Simulation summary

[LDA] Ta3W in Cmcm: density of states within about 0.2 eV of the Fermi level = 1.023 states/eV per atom
[HISS+SOC] TaPt2SSe5 in P3m1, trigonal: density of states within about 0.2 eV of the Fermi level = 0.195 states/eV per atom
[HSEsol] V3Mo3Sn2 in R32: density of states within about 0.2 eV of the Fermi level = 0.348 states/eV per atom
[sX-LDA] HfZr2Cu in P4/mmm: density of states within about 0.2 eV of the Fermi level = 0.737 states/eV per atom, mean Fermi velocity = 3.224 10⁵ m/s